Simulation summary

Compound, Symmetry, Case, Theory, Remark, Result, experiment
AgAuSn, I4/mmm, -, PBEsol, -, min. optical phonon freq. at Γ (imag. as negative) 39.33 cm-1, -
TaScO2S2, "R-3m, no. 166", -, SevenNet-0 (machine-learned potential), -, volume 15.4 Å³ per atom, -
GaSbAs2, P-4m2, on the lattice of GaAlAs2, PBE, -, electronic DOS in a window of about ±0.2 eV centered on the Fermi energy 0.554 states/eV per atom; mean Fermi velocity ⟨v_F⟩ 6.103 10⁵ m/s, -
TiSnS2Se2, "P3m1, no. 156", +0.5% isotropic strain within the (0001) plane, LDA, -, E_strain 0.380 meV atom⁻¹; mean in-plane stress σ_∥ (positive = tensile) 0.762 GPa, -
Sr2OTe, "R-3m, no. 166", -, PBE+D3(BJ), -, effective mass of electrons 0.40 m_0, -
BeZn3S4, P3m1, -, PET-MAD-S 1.6+D3(BJ) (machine-learned potential), without LO-TO splitting, highest-frequency Γ mode without LO–TO splitting 609 cm-1, -
Co6LiB4, "P-6m2, no. 187", -, PBE, -, spin polarization ratio near the Fermi energy -1.73 %; maximum atom-resolved spin moment 0.311 Bohr magnetons, -
Sn4Co5Zr18, "Pm, no. 6", -, PBE, -, maximum atom-resolved spin moment 0.000 Bohr magnetons, -
NbTiN2, "C2/m, no. 12", uniaxial strain ε = +1.6% along [100], r2SCAN, -, calculated bandgap energy 0.00 eV, -
trigonal Se, -, -, PBE+D3(BJ), -, bulk modulus B_0 28 GPa, "bulk modulus = 9.1 GPa (hexagonal, 298 K)"
TiSi3C4, "P3m1, no. 156", -, GFN1-xTB (tight binding), without LO-TO splitting, highest-frequency Γ mode without LO–TO splitting 790 cm-1, -
MgZnZr2O6, R3, -, PBE, doubtful, ΔE_f -2.82 eV/atom, -
C, -, "two-dimensional crystal, uniaxial strain of +2% in the sheet plane, transverse to the shortest primitive vector, no Poisson relaxation", PBEsol, -, nearest-neighbor distance averaged over all atoms 1.428 Å; vertical distance between the top and bottom atoms 0.000 Å; shortest C nearest-neighbour distance 1.428 Å; longest C–X distance (X = first-shell neighbor) 1.444 Å, -
CoSc2SiAs4, "P-6m2, no. 187", -, PET-OMat-S (machine-learned potential), without LO-TO splitting, highest-frequency Γ mode without LO–TO splitting 337 cm-1, -
Ge2NBr, "Pmn2_1, no. 31", -, PBE, -, calculated direct band gap 1.033 eV, -
TaTiSi4, "P2_1/m, no. 11", "P21/m chemical order, 33% hetero-pairs", PET-OMat-S (machine-learned potential), -, relative energy vs. the P21/m ordering with 67% heteroatomic pairs -0.855 meV atom⁻¹, -